DFT results

We ran r²SCAN+rVV10//rev-vdW-DF2 on SiH₂I₂/C54-TiSi₂(111) (Si termination, Br precoverage 8.8 nm⁻²) (surface cell area 1.36 nm²) (remark: the same calculation in rev-vdW-DF2 missed its lab check on clean surfaces; the surface itself rearranges; the layer rearranges into a lower form than its reference; the layer has a lower arrangement that the search missed; the search may have missed a lower arrangement of the layer; may include a further rebuilding of the surface; the layer is metastable) and found that its ΔE_ads (negative for stable adsorption) is -0.43 eV.

When SiH₄ on the Co/Si-terminated CoSi(100) surface at an initial Si adatom coverage of 13.7 nm⁻² (surface cell area 1.17 nm²) is calculated with r²SCAN+rVV10//rev-vdW-DF2 (remark: the same calculation in rev-vdW-DF2 missed its lab check on clean surfaces; the slab's lower magnetic state isn't used), the ΔE_ads (negative for stable adsorption) is -0.26 eV.

When H₂O adsorbate on NiAl(100), Al-terminated is calculated with rev-vdW-DF2 (remark: this method missed its lab check), the ΔE_ads (negative for stable adsorption) is -0.87 eV.

We ran RPBE//rev-vdW-DF2 on Al(CH₃)₂Cl on the Al/Ir-terminated (110) surface of IrAl at an initial CH₃ coverage of 7.8 nm⁻² (surface cell area 1.02 nm²) (remark: the same calculation in rev-vdW-DF2 missed its lab check on clean surfaces) and found that its ΔE_ads (negative for stable adsorption) is 0.25 eV.

When acetylacetone (enol) adsorbed on α-quartz SiO2(0001) with 9.7 F per nm² (molecular adsorption, coverage 0.70 nm⁻²) is calculated with RPBE-D3//r²SCAN+rVV10 (remark: not checked against measurements), the binding energy to the surface (negative if bound) is -0.30 eV.

When GaN(0001) with three Cl for every four top Ga atoms and adsorbed SiH₂Cl₂ (molecular adsorption, coverage 0.95 nm⁻²) is calculated with rev-vdW-DF2//r²SCAN+rVV10 (remark: not checked against measurements; the slab has an unscreened polarization field), the binding energy to the surface (negative if bound) is -0.27 eV.

When O₃ adsorption on TiN(111) carrying a complete F overlayer in the positions of the next N plane (molecular adsorption, coverage 1.08 nm⁻²) is calculated with rev-vdW-DF2 (remark: not checked against measurements; an idealized termination; at best metastable, as a reacted form is lower in r2SCAN+rVV10; a bond of the surface opens), the binding energy to the surface (negative if bound) is -2.23 eV.

We ran RPBE//rev-vdW-DF2 on Al(C2H5)I2 adsorbed on Al-terminated D023-ZrAl3(110) (remark: the same calculation in rev-vdW-DF2 missed its lab check; some starts fell apart, so it may be short-lived) and found that its ΔE_ads (negative for stable adsorption) is -1.11 eV and its formation energy ΔE_f with respect to solid aluminum and gaseous CH₄, HI and H₂ is -1.43 eV.

We ran RPBE//rev-vdW-DF2 on H₂/H-covered δ-Ni₂Si(100) (b < a < c, Ni-terminated, 11.5 H/nm²) (surface cell area 1.05 nm²) (remark: the same calculation in rev-vdW-DF2 missed its lab check on clean surfaces) and found that its ΔE_ads (negative for stable adsorption) is -0.04 eV and its change in adsorbate binding energy from the clean surface (positive = weakened, negative = strengthened) is 0.33 eV.

When Si₂Cl₆ on hydroxyl-covered monoclinic HfO₂ (-111) with μ1-OH, bridging OH and H₂O densities of 2.3, 2.3 and 2.3 nm⁻², respectively (molecular adsorption, coverage 0.76 nm⁻²) is calculated with r²SCAN+rVV10 (remark: not checked against measurements; at best metastable, as a reacted form is lower in r2SCAN+rVV10; a bond of the surface opens), the binding energy to the surface (negative if bound) is -1.77 eV.

We ran rev-vdW-DF2 on Cu(hfac)2 adsorbed on Al-terminated θ-CuAl2(001) precovered with 10.9 H per nm² (1.83 nm² cell, hfac: hexafluoroacetylacetonate) (remark: this method missed its lab check on clean surfaces; the surface itself rearranges; the layer rearranges into a higher form than its reference, and a lower one may exist; it may split as it lands) and found that its ΔE_ads (negative for stable adsorption) is -4.78 eV and its change in adsorbate binding energy from the clean surface (positive = weakened, negative = strengthened) is 1.38 eV.

When GaEt3 adsorbed on Si(110), with one H on each top Si atom (molecular adsorption, coverage 0.80 nm⁻²) is calculated with r²SCAN+rVV10 (remark: not checked against measurements), the binding energy to the surface (negative if bound) is -0.58 eV.

When Co(acac)3 adsorbed on Co/Si-terminated CoSi2(110) (acac: acetylacetonate) is calculated with rev-vdW-DF2 (remark: this method missed its lab check), the ΔE_ads (negative for stable adsorption) is -1.95 eV and the formation energy ΔE_f with respect to solid cobalt and gaseous CH₄, H₂O and H₂ is 14.02 eV.

We ran HSE06-D3//r²SCAN+rVV10 on EtSH adsorbed on AlN(10-10), with one NH2 on each top Al and one H on each top N (coverage 1.08 per nm², intact) (remark: not checked against measurements) and found that its binding energy to the surface (negative if bound) is -0.51 eV.

When CO2 adsorbed on Rh(100) is calculated with optB88-vdW//rev-vdW-DF2 (remark: the same calculation in rev-vdW-DF2 missed its lab check), the ΔE_ads (negative for stable adsorption) is -0.40 eV and the formation energy referenced to gas-phase H₂O, CH₄ and H₂ is 1.47 eV.

We ran RPBE//rev-vdW-DF2 on HCHO adsorbed on Mo(110) precovered with 1.7 C6H6 per nm² (1.75 nm² cell) (remark: the same calculation in rev-vdW-DF2 missed its lab check on clean surfaces) and found that its ΔE_ads (negative for stable adsorption) is -1.42 eV.

When SiCl₂ adsorbate on a bare m-ZrO₂(-111) slab (molecular adsorption, coverage 0.75 nm⁻²) is calculated with HSE06-D3//r²SCAN+rVV10 (remark: not checked against measurements), the binding energy to the surface (negative if bound) is -3.27 eV.

We ran optB88-vdW//rev-vdW-DF2 on atomic I on CH₂CHCH₂-precovered (1.7 nm⁻²) Ni/Si-terminated NiSi(111) (surface cell area 1.16 nm²) (remark: the same calculation in rev-vdW-DF2 missed its lab check on clean surfaces) and found that its ΔE_ads (negative for stable adsorption) is -2.90 eV and its change in adsorbate binding energy from the clean surface (positive = weakened, negative = strengthened) is -0.10 eV.

We ran RPBE-D3//r²SCAN+rVV10 on OH on β-Si₃N₄(0001) with 6.0 H atoms bonded to surface Si and 6.0 NH groups per nm² (molecular adsorption, coverage 0.67 nm⁻²) (remark: not checked against measurements; at best metastable, as a reacted form is lower in r2SCAN+rVV10; a bond of the surface opens) and found that its binding energy to the surface (negative if bound) is -1.06 eV.

When IrF₆ adsorbed on Si-terminated IrSi(011) (axes b < a < c) precovered with 19.1 Ir per nm² (surface cell area 1.57 nm²) is calculated with optB88-vdW//rev-vdW-DF2 (remark: the same calculation in rev-vdW-DF2 missed its lab check on clean surfaces), the ΔE_ads (negative for stable adsorption) is -2.57 eV.

When CH₃ adsorbed on Ru(0001) precovered with 2.9 tmm per nm² (1.02 nm² cell, tmm: trimethylenemethane) is calculated with r²SCAN+rVV10//rev-vdW-DF2 (remark: the same calculation in rev-vdW-DF2 missed its lab check on clean surfaces), the ΔE_ads (negative for stable adsorption) is -1.82 eV and the change in adsorbate binding energy from the clean surface (positive = weakened, negative = strengthened) is 0.65 eV.

We ran RPBE-D3//r²SCAN+rVV10 on Ti(OiPr)4 adsorbed on a free monolayer of WS2 (molecular adsorption, coverage 0.72 nm⁻²) (remark: not checked against measurements) and found that its binding energy to the surface (negative if bound) is -1.06 eV.

When cyclo[C(CH₃)CH₂CH₂CH₂CH]* on Si-terminated HfSi(210) (b < c < a setting) is calculated with r²SCAN+rVV10//rev-vdW-DF2 (remark: the same calculation in rev-vdW-DF2 missed its lab check), the ΔE_ads (negative for stable adsorption) is -1.00 eV and the reaction energy of formation from gaseous CH₄ and gaseous H₂ is 4.94 eV.

We ran RPBE//rev-vdW-DF2 on AlI3 adsorbed on Al-terminated Ni2Al3(10-11) (remark: the same calculation in rev-vdW-DF2 missed its lab check; some starts fell apart, so it may be short-lived) and found that its ΔE_ads (negative for stable adsorption) is -1.97 eV and its formation energy E_f with respect to solid aluminum and gaseous HI and H₂ is -4.65 eV.

When SiH4 adsorbed on Ir(111) precovered with 1.9 hfac per nm² (1.61 nm² cell, hfac: hexafluoroacetylacetonate) is calculated with rev-vdW-DF2 (remark: this method missed its lab check on clean surfaces; it may split as it lands), the ΔE_ads (negative for stable adsorption) is -0.28 eV.

We ran RPBE//rev-vdW-DF2 on Al(N(CH3)2)3 adsorbed on Al/Sc-terminated Al3Sc(111) precovered with 2.5 (Cp) per nm² (2.03 nm² cell) (remark: the same calculation in rev-vdW-DF2 missed its lab check on clean surfaces; the surface itself rearranges) and found that its ΔE_ads (negative for stable adsorption) is 1.56 eV and its change in adsorbate binding energy from the clean surface (positive = weakened, negative = strengthened) is 1.88 eV.

We ran RPBE//rev-vdW-DF2 on H2 adsorbed on Al/Co-terminated CoAl(110) precovered with 7.7 CH3 per nm² (0.91 nm² cell) (remark: the same calculation in rev-vdW-DF2 missed its lab check on clean surfaces; it may split as it lands) and found that its ΔE_ads (negative for stable adsorption) is 0.02 eV.

When SiH₄ on Ru/Si-terminated RuSi(110) (CsCl type) with 14.4 Si/nm² precoverage (surface cell area 0.97 nm²) is calculated with RPBE//rev-vdW-DF2 (remark: the same calculation in rev-vdW-DF2 missed its lab check on clean surfaces), the ΔE_ads (negative for stable adsorption) is 0.10 eV.

When Al(CH₃)₂Cl on the Al-terminated (100) surface of RuAl precovered with 13.0 F/nm² (surface cell area 1.07 nm²) is calculated with r²SCAN+rVV10//rev-vdW-DF2 (remark: the same calculation in rev-vdW-DF2 missed its lab check on clean surfaces; the surface itself rearranges; the layer rearranges into a higher form than its reference, and a lower one may exist; an adsorbed state may be short-lived), the ΔE_ads (negative for stable adsorption) is -1.75 eV.

We ran optB88-vdW//rev-vdW-DF2 on Mo((CH3)3CN)2(N(CH3)2)2 adsorbed on Si-terminated tetragonal MoSi2(112) precovered with 3.6 I per nm² (surface cell area 1.65 nm²) (remark: the same calculation in rev-vdW-DF2 missed its lab check on clean surfaces) and found that its ΔE_ads (negative for stable adsorption) is -2.85 eV.

When Si₃H₈ on the Si-terminated (10-12) surface of NbSi₂ precovered with 5.2 I/nm² (surface cell area 1.53 nm²) is calculated with rev-vdW-DF2 (remark: this method missed its lab check on clean surfaces; an adsorbed state may be short-lived), the ΔE_ads (negative for stable adsorption) is -0.56 eV.

We ran rev-vdW-DF2//r²SCAN+rVV10 on Ru(EtCp)2 adsorbed on hydroxylated β-Ga2O3(010), with 5.8 terminal OH and 5.8 bridging OH per nm² (coverage 0.73 per nm², intact) (remark: not checked against measurements) and found that its binding energy to the surface (negative if bound) is -0.87 eV.